| Compound | Space group | Case | Method | Remark | Result |
|---|---|---|---|---|---|
| Y-Rh-Au-In compound Y3Rh2AuIn3 | P31m | neutral Au on the Rh site (AuRh), vs. pure elements, 27 atoms/cell | HSE06 hybrid DFT | doubtful: it includes the strain energy of another functional's geometry | defect formation enthalpy ΔH_f -0.04 eV |
| Al2GaP2As | Imm2 | - | r2SCAN meta-GGA | - | V/N 21.2 Å³/atom |
| ordered Hf0.8Ti0.2C(100) surface | I4/m | 14.4 Å thick | DFT (PBEsol) | - | work function φ 3.75 eV |
| Zr-Ag-Cu compound ZrAgCu | P-6m2 | Sc incorporated on the Zr sublattice (ScZr), 1 out of 12 | DFT (PBEsol) | - | DOS within ~0.4 eV of E_F 0.659 states/eV per atom |
| Fe5Si | P4/mmm | (101) surface, 10.6 Å film | SevenNet-0 (machine-learned potential) | - | surface energy per unit area 1.81 J/m² |
| Ca4MgTe5 | R-3m | neutral Te vacancy (site 1 of 3), 30-atom cell, from the pure elements | PET-MAD-S 1.6 (machine-learned potential) | - | defect formation enthalpy ΔH_f 4.37 eV |
| Zr-Pd-Zn compound Zr3Pd2Zn | P4mm | neutral Pd-site vacancy (VPd) (13-fold site), 24-atom supercell | r2SCAN+SOC | - | DOS within ~0.4 eV of E_F 0.764 states/eV per atom |
| tin molybdenum selenide (SnMoSe4) | Cm | neutral Sn-site vacancy (VSn), 36-atom supercell | HSE06 hybrid DFT | - | DOS within ~0.4 eV of E_F 0.358 states/eV per atom |
| HfS3Se3Zr2 | - | Cl incorporated on the S sublattice (ClS) in a sheet, 1 out of 12 | SG4 | - | computed largest spacing between adjacent energy levels near the Fermi level 0.565 eV; computed energy separation between the highest filled and lowest empty states 0.000 eV |
| Ag-Cu compound Ag4Cu | Pmmm | - | EAM (force field) | - | V/N 16.1 Å³/atom |
| Ni-Pd-In-Sn compound Ni3Pd3InSn | Pm | - | MACE-MPA-0 (machine-learned potential) | - | V/N 14.8 Å³/atom |
| Fe3Pt | I4/mmm | (100) surface, 3.7 Å film | HSE06 hybrid DFT | doubtful: the run may have ended in a false, metastable or unconverged electronic or spin state | net magnetic moment μ 2.56 μB per atom |